Crystal  System  Method  As Bader charge q (ground state) [e]  Δq_Bader(As) relative to the pristine bulk [e]
GaAs  Hf substitutional on Ga, charge +1, atom: As with 3 Ga at 2.48 Å and 1 Hf at 2.57 Å, 2.6 Å from the defect  r2SCAN  -0.92  -0.25